Calculated properties

RPBE on rescaled r2SCAN geometries run on Rh (space group Fm-3m, #225), cleavage along a (111) plane doped with Li at Rh sites, 4.0 Li per nm² or 1 per 4 primitive cells of the plane, neutral cell, cut between atomic planes 2.19 Å apart (remark: not checked against measurements; may be of another magnetic state) finished: change in rigid work of separation per Li atom relative to the pure crystal = -0.26 eV, σ_max of the rigid traction–separation curve (estimated at the r²SCAN peak position) = 27.1 GPa, peak traction change Δσ_max/σ_max,0 relative to the pure crystal (estimated at the r²SCAN peak opening) = -9.0 %